Simulation summary

- Al6P4SbAs in Cm: DFT-r2SCAN (remark: doubtful: it includes the strain energy of another functional's geometry) mixing energy relative to Al3P2As and Al3P2Sb in the Imm2 structure 6.427 meV per atom